## Y2ZnAl (Amm2, orthorhombic)
HSE06 results
formation energy per atom: -0.4 eV per atom

## ordered Cu5Sn0.5Ge0.5 (C2/m, monoclinic), pressure: 3 GPa
r2SCAN results
lattice constant a: 7.573 angstrom
b-axis length: 7.569 angstrom
lattice parameter c: 5.505 angstrom
density: 9.255 g/cm^3
average distance from each atom to its closest neighbor: 2.514 angstrom
smallest first-neighbour distance of tin: 2.606 angstrom

## ordered InP0.8As0.2 (R3m, rhombohedral)
TASK results
calculated band-gap energy: 1.3 eV

## epsilon1-Cu3Ge (Pmmn, orthorhombic), (001) biaxial strain, ε = -1.5%
r2SCAN results
remark: without LO-TO splitting
highest Γ-point phonon frequency: 254 cm^-1

## Ti2V (P-3m1, trigonal)
r2SCAN results
basal-plane ρλ: 7.431 10⁻¹⁶ Ω m²
product of resistivity and electron mean free path along the c direction: 5.120 10⁻¹⁶ Ω m²

## Au2Zn (I4/mmm, tetragonal)
optB88-vdW results
formation energy per atom: -0.2 eV per atom

## ordered Hf0.75Zr0.25TaN (I4mm, tetragonal)
r2SCAN results
electronic density of states near the Fermi level (within about 0.4 eV): 0.429 states/eV per atom
largest normal-mode wavenumber at the simulation cell's Brillouin-zone center: 588.5 cm^-1
excess enthalpy over a mechanical mixture of P4/nmm ZrTaN and P4/nmm HfTaN: 1.063 meV per atom

## MgCd2Hg2Se5 (I-4m2)
HSE06 results
calculated band-gap energy: 0.9 eV

## ordered Hf0.5Zr0.5SeTe (P2/m, monoclinic)
r²SCAN+D3(BJ) results
remark: without LO-TO splitting
highest Γ-point phonon frequency: 222 cm^-1

## TaNb5N6 (P-62m)
PBEsol results
average volume per atom: 10 Å3/atom

## ZrV4Mo (F-43m)
r2SCAN results
density: 7.101 g/cm^3
average distance from each atom to its closest neighbor: 2.669 angstrom
lattice constant a: 7.151 angstrom
mean Mo-site bond distance (CN = 16): 2.998 angstrom

## CaZrHf2O7 (C2, monoclinic)
r2SCAN results
average volume per atom: 15 Å3/atom